Computed values

PbZnYb (10-10) in P63mc, 16.3 Å film by r²SCAN -> WF 4.33 eV
Sr5Si4 (010) in C2/m, 7.2 Å film by HSE -> WF 3.19 eV